{"formula": "gaseous B(OEt)", "case": "name: ethoxoboron", "xc": "G0W0@ωB97X-D3(BJ)//ωB97X-D3(BJ)", "binding energy of the occupied level numbered 7 from the HOMO, degenerate sets counted once [eV]": 17.5, "binding energy of the occupied level numbered 8 from the HOMO, degenerate sets counted once [eV]": 18.6}
{"formula": "gaseous Y(OAc)3", "case": "name: tris(acetato)yttrium", "xc": "G0W0@ωB97X-D3(BJ)//ωB97X-D3(BJ)", "remark": "not checked against measurements", "binding energy of the occupied level numbered 7 from the HOMO, degenerate sets counted once [eV]": 16.1, "binding energy of the occupied level numbered 8 from the HOMO, degenerate sets counted once [eV]": 16.2, "binding energy of the occupied level numbered 9 from the HOMO, degenerate sets counted once [eV]": 16.4, "binding energy of the occupied level numbered 10 from the HOMO, degenerate sets counted once [eV]": 16.5, "binding energy of the occupied level numbered 11 from the HOMO, degenerate sets counted once [eV]": 18.4, "binding energy of the occupied level numbered 12 from the HOMO, degenerate sets counted once [eV]": 24.2}
{"formula": "gaseous BMeCl", "case": "name: chloro(methyl)boron", "xc": "G0W0@ωB97X-D3(BJ)//ωB97X-D3(BJ)", "remark": "not checked against measurements", "binding energy of the occupied level numbered 7 from the HOMO, degenerate sets counted once [eV]": 14.9, "binding energy of the occupied level numbered 8 from the HOMO, degenerate sets counted once [eV]": 15.1, "binding energy of the occupied level numbered 9 from the HOMO, degenerate sets counted once [eV]": 16.3, "binding energy of the occupied level numbered 10 from the HOMO, degenerate sets counted once [eV]": 16.7, "binding energy of the occupied level numbered 11 from the HOMO, degenerate sets counted once [eV]": 23.3, "binding energy of the occupied level numbered 12 from the HOMO, degenerate sets counted once [eV]": 26.0}
{"formula": "gaseous RuO2H2", "case": "name: dihydridodioxoruthenium", "xc": "G0W0@ωB97X-D3(BJ)//ωB97X-D3(BJ)", "remark": "not checked against measurements", "binding energy of the occupied level numbered 7 from the HOMO, degenerate sets counted once [eV]": 15.6, "binding energy of the occupied level numbered 8 from the HOMO, degenerate sets counted once [eV]": 16.5, "binding energy of the occupied level numbered 9 from the HOMO, degenerate sets counted once [eV]": 28.9, "binding energy of the occupied level numbered 10 from the HOMO, degenerate sets counted once [eV]": 30.1}
{"formula": "gaseous TiOCl", "case": "name: chlorooxotitanium", "xc": "G0W0@ωB97X-D3(BJ)//ωB97X-D3(BJ)", "remark": "not checked against measurements", "binding energy of the occupied level numbered 7 from the HOMO, degenerate sets counted once [eV]": 12.7, "binding energy of the occupied level numbered 8 from the HOMO, degenerate sets counted once [eV]": 23.6, "binding energy of the occupied level numbered 9 from the HOMO, degenerate sets counted once [eV]": 27.0}
{"formula": "gaseous Al(iBu)2", "case": "name: diisobutylaluminium", "xc": "G0W0@ωB97X-D3(BJ)//ωB97X-D3(BJ)", "remark": "not checked against measurements", "binding energy of the occupied level numbered 7 from the HOMO, degenerate sets counted once [eV]": 12.4, "binding energy of the occupied level numbered 8 from the HOMO, degenerate sets counted once [eV]": 12.6, "binding energy of the occupied level numbered 9 from the HOMO, degenerate sets counted once [eV]": 13.3, "binding energy of the occupied level numbered 10 from the HOMO, degenerate sets counted once [eV]": 13.7, "binding energy of the occupied level numbered 11 from the HOMO, degenerate sets counted once [eV]": 14.4, "binding energy of the occupied level numbered 12 from the HOMO, degenerate sets counted once [eV]": 14.6}
{"formula": "gaseous Sr(allyl)", "case": "name: (allyl)strontium", "xc": "G0W0@ωB97X-D3(BJ)//ωB97X-D3(BJ)", "remark": "not checked against measurements", "binding energy of the occupied level numbered 7 from the HOMO, degenerate sets counted once [eV]": 15.7, "binding energy of the occupied level numbered 8 from the HOMO, degenerate sets counted once [eV]": 18.1, "binding energy of the occupied level numbered 9 from the HOMO, degenerate sets counted once [eV]": 21.0, "binding energy of the occupied level numbered 10 from the HOMO, degenerate sets counted once [eV]": 24.5}
{"formula": "gaseous BEt2Cl", "case": "name: chlorodiethylborane", "xc": "G0W0@ωB97X-D3(BJ)//ωB97X-D3(BJ)", "binding energy of the occupied level numbered 7 from the HOMO, degenerate sets counted once [eV]": 13.3, "binding energy of the occupied level numbered 8 from the HOMO, degenerate sets counted once [eV]": 14.6, "binding energy of the occupied level numbered 9 from the HOMO, degenerate sets counted once [eV]": 15.2, "binding energy of the occupied level numbered 10 from the HOMO, degenerate sets counted once [eV]": 15.7, "binding energy of the occupied level numbered 11 from the HOMO, degenerate sets counted once [eV]": 16.2}
{"formula": "gaseous ScCl3(NHMe2)", "case": "name: trichloro(dimethylamine)scandium", "xc": "G0W0@ωB97X-D3(BJ)//ωB97X-D3(BJ)", "remark": "not checked against measurements", "binding energy of the occupied level numbered 7 from the HOMO, degenerate sets counted once [eV]": 14.8, "binding energy of the occupied level numbered 8 from the HOMO, degenerate sets counted once [eV]": 15.4, "binding energy of the occupied level numbered 9 from the HOMO, degenerate sets counted once [eV]": 16.8, "binding energy of the occupied level numbered 10 from the HOMO, degenerate sets counted once [eV]": 17.3, "binding energy of the occupied level numbered 11 from the HOMO, degenerate sets counted once [eV]": 18.6, "binding energy of the occupied level numbered 12 from the HOMO, degenerate sets counted once [eV]": 22.7}
{"formula": "gaseous YPhCl2", "case": "name: dichloro(phenyl)yttrium", "xc": "G0W0@ωB97X-D3(BJ)//ωB97X-D3(BJ)", "remark": "not checked against measurements", "binding energy of the occupied level numbered 7 from the HOMO, degenerate sets counted once [eV]": 12.3, "binding energy of the occupied level numbered 8 from the HOMO, degenerate sets counted once [eV]": 12.7, "binding energy of the occupied level numbered 9 from the HOMO, degenerate sets counted once [eV]": 13.0, "binding energy of the occupied level numbered 10 from the HOMO, degenerate sets counted once [eV]": 13.8, "binding energy of the occupied level numbered 11 from the HOMO, degenerate sets counted once [eV]": 14.9, "binding energy of the occupied level numbered 12 from the HOMO, degenerate sets counted once [eV]": 15.3}
{"formula": "gaseous NFBr", "case": "name: bromofluoronitrogen", "xc": "G0W0@ωB97X-D3(BJ)//ωB97X-D3(BJ)", "remark": "not checked against measurements", "binding energy of the occupied level numbered 7 from the HOMO, degenerate sets counted once [eV]": 13.4, "binding energy of the occupied level numbered 8 from the HOMO, degenerate sets counted once [eV]": 16.9, "binding energy of the occupied level numbered 9 from the HOMO, degenerate sets counted once [eV]": 17.6, "binding energy of the occupied level numbered 10 from the HOMO, degenerate sets counted once [eV]": 18.0, "binding energy of the occupied level numbered 11 from the HOMO, degenerate sets counted once [eV]": 18.1, "binding energy of the occupied level numbered 12 from the HOMO, degenerate sets counted once [eV]": 18.4}
{"formula": "gaseous IrCp(C2H4)(CO)", "case": "name: carbonyl(cyclopentadienyl)(ethylene)iridium", "xc": "G0W0@ωB97X-D3(BJ)//ωB97X-D3(BJ)", "remark": "not checked against measurements", "binding energy of the occupied level numbered 7 from the HOMO, degenerate sets counted once [eV]": 12.6, "binding energy of the occupied level numbered 8 from the HOMO, degenerate sets counted once [eV]": 13.6, "binding energy of the occupied level numbered 9 from the HOMO, degenerate sets counted once [eV]": 14.1, "binding energy of the occupied level numbered 10 from the HOMO, degenerate sets counted once [eV]": 14.6, "binding energy of the occupied level numbered 11 from the HOMO, degenerate sets counted once [eV]": 14.8, "binding energy of the occupied level numbered 12 from the HOMO, degenerate sets counted once [eV]": 15.6}
{"formula": "gaseous (COF)2", "case": "name: oxalyl fluoride", "xc": "G0W0@ωB97X-D3(BJ)//ωB97X-D3(BJ)", "binding energy of the occupied level numbered 7 from the HOMO, degenerate sets counted once [eV]": 18.2, "binding energy of the occupied level numbered 8 from the HOMO, degenerate sets counted once [eV]": 18.3, "binding energy of the occupied level numbered 9 from the HOMO, degenerate sets counted once [eV]": 18.7, "binding energy of the occupied level numbered 10 from the HOMO, degenerate sets counted once [eV]": 19.3}
{"formula": "gaseous GeH2(C2H4)", "case": "name: (ethylene)dihydridogermanium", "xc": "G0W0@ωB97X-D3(BJ)//ωB97X-D3(BJ)", "binding energy of the occupied level numbered 7 from the HOMO, degenerate sets counted once [eV]": 17.0}
{"formula": "gaseous MoCp(OH)2", "case": "name: (cyclopentadienyl)dihydroxomolybdenum", "xc": "G0W0@ωB97X-D3(BJ)//ωB97X-D3(BJ)", "remark": "not checked against measurements; a ground state's spin is unsure", "binding energy of the occupied level numbered 7 from the HOMO, degenerate sets counted once [eV]": 11.3, "binding energy of the occupied level numbered 8 from the HOMO, degenerate sets counted once [eV]": 11.7, "binding energy of the occupied level numbered 9 from the HOMO, degenerate sets counted once [eV]": 12.1, "binding energy of the occupied level numbered 10 from the HOMO, degenerate sets counted once [eV]": 13.5, "binding energy of the occupied level numbered 11 from the HOMO, degenerate sets counted once [eV]": 13.6, "binding energy of the occupied level numbered 12 from the HOMO, degenerate sets counted once [eV]": 14.2}
{"formula": "gaseous ZrH(NHMe)3", "case": "name: hydridotris(methylamido)zirconium", "xc": "G0W0@ωB97X-D3(BJ)//ωB97X-D3(BJ)", "remark": "not checked against measurements", "binding energy of the occupied level numbered 7 from the HOMO, degenerate sets counted once [eV]": 14.8, "binding energy of the occupied level numbered 8 from the HOMO, degenerate sets counted once [eV]": 16.0, "binding energy of the occupied level numbered 9 from the HOMO, degenerate sets counted once [eV]": 21.3, "binding energy of the occupied level numbered 10 from the HOMO, degenerate sets counted once [eV]": 26.4, "binding energy of the occupied level numbered 11 from the HOMO, degenerate sets counted once [eV]": 36.0}
{"formula": "gaseous MoO2Cl(OiPr)", "case": "name: chloro(isopropoxo)dioxomolybdenum", "xc": "G0W0@ωB97X-D3(BJ)//ωB97X-D3(BJ)", "remark": "not checked against measurements", "binding energy of the occupied level numbered 7 from the HOMO, degenerate sets counted once [eV]": 13.6, "binding energy of the occupied level numbered 8 from the HOMO, degenerate sets counted once [eV]": 14.3, "binding energy of the occupied level numbered 9 from the HOMO, degenerate sets counted once [eV]": 14.3, "binding energy of the occupied level numbered 10 from the HOMO, degenerate sets counted once [eV]": 14.5, "binding energy of the occupied level numbered 11 from the HOMO, degenerate sets counted once [eV]": 14.5, "binding energy of the occupied level numbered 12 from the HOMO, degenerate sets counted once [eV]": 14.7}
{"formula": "gaseous Rh(NMe2)", "case": "name: (dimethylamido)rhodium", "xc": "G0W0@ωB97X-D3(BJ)//ωB97X-D3(BJ)", "remark": "not checked against measurements", "binding energy of the occupied level numbered 7 from the HOMO, degenerate sets counted once [eV]": 8.5, "binding energy of the occupied level numbered 8 from the HOMO, degenerate sets counted once [eV]": 9.9, "binding energy of the occupied level numbered 9 from the HOMO, degenerate sets counted once [eV]": 11.4, "binding energy of the occupied level numbered 10 from the HOMO, degenerate sets counted once [eV]": 12.0, "binding energy of the occupied level numbered 11 from the HOMO, degenerate sets counted once [eV]": 12.9, "binding energy of the occupied level numbered 12 from the HOMO, degenerate sets counted once [eV]": 13.6}
{"formula": "gaseous PMe2(tBu)", "case": "name: (tert-butyl)dimethylphosphine", "xc": "G0W0@ωB97X-D3(BJ)//ωB97X-D3(BJ)", "binding energy of the occupied level numbered 7 from the HOMO, degenerate sets counted once [eV]": 13.8, "binding energy of the occupied level numbered 8 from the HOMO, degenerate sets counted once [eV]": 14.2, "binding energy of the occupied level numbered 9 from the HOMO, degenerate sets counted once [eV]": 14.9, "binding energy of the occupied level numbered 10 from the HOMO, degenerate sets counted once [eV]": 15.2, "binding energy of the occupied level numbered 11 from the HOMO, degenerate sets counted once [eV]": 15.6, "binding energy of the occupied level numbered 12 from the HOMO, degenerate sets counted once [eV]": 16.9}
{"formula": "gaseous nBuNH2", "case": "name: butylamine", "xc": "G0W0@ωB97X-D3(BJ)//ωB97X-D3(BJ)", "binding energy of the occupied level numbered 7 from the HOMO, degenerate sets counted once [eV]": 14.2, "binding energy of the occupied level numbered 8 from the HOMO, degenerate sets counted once [eV]": 15.1, "binding energy of the occupied level numbered 9 from the HOMO, degenerate sets counted once [eV]": 15.9, "binding energy of the occupied level numbered 10 from the HOMO, degenerate sets counted once [eV]": 17.2, "binding energy of the occupied level numbered 11 from the HOMO, degenerate sets counted once [eV]": 19.5}
{"formula": "gaseous Mo(CO)5(py)", "case": "name: pentacarbonyl(pyridine)molybdenum", "xc": "G0W0@ωB97X-D3(BJ)//ωB97X-D3(BJ)", "remark": "not checked against measurements", "binding energy of the occupied level numbered 7 from the HOMO, degenerate sets counted once [eV]": 13.8, "binding energy of the occupied level numbered 8 from the HOMO, degenerate sets counted once [eV]": 13.9, "binding energy of the occupied level numbered 9 from the HOMO, degenerate sets counted once [eV]": 14.4, "binding energy of the occupied level numbered 10 from the HOMO, degenerate sets counted once [eV]": 14.7, "binding energy of the occupied level numbered 11 from the HOMO, degenerate sets counted once [eV]": 14.9, "binding energy of the occupied level numbered 12 from the HOMO, degenerate sets counted once [eV]": 15.0}
{"formula": "gaseous Rh(CO)(NH3)", "case": "name: ammine(carbonyl)rhodium", "xc": "G0W0@ωB97X-D3(BJ)//ωB97X-D3(BJ)", "remark": "not checked against measurements", "binding energy of the occupied level numbered 7 from the HOMO, degenerate sets counted once [eV]": 12.9, "binding energy of the occupied level numbered 8 from the HOMO, degenerate sets counted once [eV]": 14.8, "binding energy of the occupied level numbered 9 from the HOMO, degenerate sets counted once [eV]": 15.1, "binding energy of the occupied level numbered 10 from the HOMO, degenerate sets counted once [eV]": 17.9, "binding energy of the occupied level numbered 11 from the HOMO, degenerate sets counted once [eV]": 18.3, "binding energy of the occupied level numbered 12 from the HOMO, degenerate sets counted once [eV]": 29.4}
{"formula": "gaseous AlCpH", "case": "name: (cyclopentadienyl)hydridoaluminium", "xc": "G0W0@ωB97X-D3(BJ)//ωB97X-D3(BJ)", "remark": "not checked against measurements", "binding energy of the occupied level numbered 7 from the HOMO, degenerate sets counted once [eV]": 14.2, "binding energy of the occupied level numbered 8 from the HOMO, degenerate sets counted once [eV]": 14.8, "binding energy of the occupied level numbered 9 from the HOMO, degenerate sets counted once [eV]": 18.0, "binding energy of the occupied level numbered 10 from the HOMO, degenerate sets counted once [eV]": 18.4, "binding energy of the occupied level numbered 11 from the HOMO, degenerate sets counted once [eV]": 23.0, "binding energy of the occupied level numbered 12 from the HOMO, degenerate sets counted once [eV]": 27.6}
{"formula": "gaseous Cr(CO)4(NH3)", "case": "name: amminetetracarbonylchromium", "xc": "G0W0@ωB97X-D3(BJ)//ωB97X-D3(BJ)", "remark": "not checked against measurements", "binding energy of the occupied level numbered 7 from the HOMO, degenerate sets counted once [eV]": 14.8, "binding energy of the occupied level numbered 8 from the HOMO, degenerate sets counted once [eV]": 15.3, "binding energy of the occupied level numbered 9 from the HOMO, degenerate sets counted once [eV]": 15.7, "binding energy of the occupied level numbered 10 from the HOMO, degenerate sets counted once [eV]": 17.7, "binding energy of the occupied level numbered 11 from the HOMO, degenerate sets counted once [eV]": 18.1, "binding energy of the occupied level numbered 12 from the HOMO, degenerate sets counted once [eV]": 18.2}
{"formula": "gaseous MoO2(NEtMe)", "case": "name: (ethylmethylamido)dioxomolybdenum", "xc": "G0W0@ωB97X-D3(BJ)//ωB97X-D3(BJ)", "remark": "not checked against measurements", "binding energy of the occupied level numbered 7 from the HOMO, degenerate sets counted once [eV]": 13.0, "binding energy of the occupied level numbered 8 from the HOMO, degenerate sets counted once [eV]": 13.1, "binding energy of the occupied level numbered 9 from the HOMO, degenerate sets counted once [eV]": 13.2, "binding energy of the occupied level numbered 10 from the HOMO, degenerate sets counted once [eV]": 13.3, "binding energy of the occupied level numbered 11 from the HOMO, degenerate sets counted once [eV]": 13.5, "binding energy of the occupied level numbered 12 from the HOMO, degenerate sets counted once [eV]": 13.7}
{"formula": "gaseous Hf(tBu)(OMe)3", "case": "name: (tert-butyl)trimethoxohafnium", "xc": "G0W0@ωB97X-D3(BJ)//ωB97X-D3(BJ)", "remark": "not checked against measurements", "binding energy of the occupied level numbered 7 from the HOMO, degenerate sets counted once [eV]": 13.2, "binding energy of the occupied level numbered 8 from the HOMO, degenerate sets counted once [eV]": 14.5, "binding energy of the occupied level numbered 9 from the HOMO, degenerate sets counted once [eV]": 14.9, "binding energy of the occupied level numbered 10 from the HOMO, degenerate sets counted once [eV]": 15.1, "binding energy of the occupied level numbered 11 from the HOMO, degenerate sets counted once [eV]": 15.3, "binding energy of the occupied level numbered 12 from the HOMO, degenerate sets counted once [eV]": 15.5}
{"formula": "gaseous AsO2", "case": "name: arsenic dioxide", "xc": "G0W0@ωB97X-D3(BJ)//ωB97X-D3(BJ)", "remark": "not checked against measurements", "binding energy of the occupied level numbered 7 from the HOMO, degenerate sets counted once [eV]": 14.3, "binding energy of the occupied level numbered 8 from the HOMO, degenerate sets counted once [eV]": 15.3, "binding energy of the occupied level numbered 9 from the HOMO, degenerate sets counted once [eV]": 18.3, "binding energy of the occupied level numbered 10 from the HOMO, degenerate sets counted once [eV]": 19.1, "binding energy of the occupied level numbered 11 from the HOMO, degenerate sets counted once [eV]": 29.3, "binding energy of the occupied level numbered 12 from the HOMO, degenerate sets counted once [eV]": 30.3}
{"formula": "gaseous MoPhF5", "case": "name: pentafluoro(phenyl)molybdenum", "xc": "G0W0@ωB97X-D3(BJ)//ωB97X-D3(BJ)", "remark": "not checked against measurements", "binding energy of the occupied level numbered 7 from the HOMO, degenerate sets counted once [eV]": 14.1, "binding energy of the occupied level numbered 8 from the HOMO, degenerate sets counted once [eV]": 14.5, "binding energy of the occupied level numbered 9 from the HOMO, degenerate sets counted once [eV]": 15.0, "binding energy of the occupied level numbered 10 from the HOMO, degenerate sets counted once [eV]": 15.0, "binding energy of the occupied level numbered 11 from the HOMO, degenerate sets counted once [eV]": 15.3, "binding energy of the occupied level numbered 12 from the HOMO, degenerate sets counted once [eV]": 15.5}
{"formula": "gaseous SiPh(OMe)", "case": "name: methoxo(phenyl)silicon", "xc": "G0W0@ωB97X-D3(BJ)//ωB97X-D3(BJ)", "binding energy of the occupied level numbered 7 from the HOMO, degenerate sets counted once [eV]": 12.6, "binding energy of the occupied level numbered 8 from the HOMO, degenerate sets counted once [eV]": 13.8, "binding energy of the occupied level numbered 9 from the HOMO, degenerate sets counted once [eV]": 14.5, "binding energy of the occupied level numbered 10 from the HOMO, degenerate sets counted once [eV]": 15.0, "binding energy of the occupied level numbered 11 from the HOMO, degenerate sets counted once [eV]": 15.6, "binding energy of the occupied level numbered 12 from the HOMO, degenerate sets counted once [eV]": 16.9}
{"formula": "gaseous BiI2", "case": "name: bismuth diiodide", "xc": "G0W0@ωB97X-D3(BJ)//ωB97X-D3(BJ)", "remark": "not checked against measurements", "binding energy of the occupied level numbered 7 from the HOMO, degenerate sets counted once [eV]": 11.1, "binding energy of the occupied level numbered 8 from the HOMO, degenerate sets counted once [eV]": 11.5, "binding energy of the occupied level numbered 9 from the HOMO, degenerate sets counted once [eV]": 17.6, "binding energy of the occupied level numbered 10 from the HOMO, degenerate sets counted once [eV]": 18.3, "binding energy of the occupied level numbered 11 from the HOMO, degenerate sets counted once [eV]": 20.9, "binding energy of the occupied level numbered 12 from the HOMO, degenerate sets counted once [eV]": 21.9}
{"formula": "gaseous SiF2Cl", "case": "name: chlorodifluorosilyl radical", "xc": "G0W0@ωB97X-D3(BJ)//ωB97X-D3(BJ)", "remark": "not checked against measurements", "binding energy of the occupied level numbered 7 from the HOMO, degenerate sets counted once [eV]": 16.5, "binding energy of the occupied level numbered 8 from the HOMO, degenerate sets counted once [eV]": 17.0, "binding energy of the occupied level numbered 9 from the HOMO, degenerate sets counted once [eV]": 17.4, "binding energy of the occupied level numbered 10 from the HOMO, degenerate sets counted once [eV]": 18.2, "binding energy of the occupied level numbered 11 from the HOMO, degenerate sets counted once [eV]": 19.9, "binding energy of the occupied level numbered 12 from the HOMO, degenerate sets counted once [eV]": 26.3}
{"formula": "gaseous CH2C≡CH", "case": "name: propargyl radical", "xc": "G0W0@ωB97X-D3(BJ)//ωB97X-D3(BJ)", "remark": "not checked against measurements", "binding energy of the occupied level numbered 7 from the HOMO, degenerate sets counted once [eV]": 18.2, "binding energy of the occupied level numbered 8 from the HOMO, degenerate sets counted once [eV]": 22.3, "binding energy of the occupied level numbered 9 from the HOMO, degenerate sets counted once [eV]": 23.0, "binding energy of the occupied level numbered 10 from the HOMO, degenerate sets counted once [eV]": 25.1}